Calculated properties

Formula	Theory	Ir–Cl bond length in the adsorbate [Å]
IrCl(CO)2 adsorbed on Al/Ir-terminated IrAl(110)	rev-vdW-DF2	2.38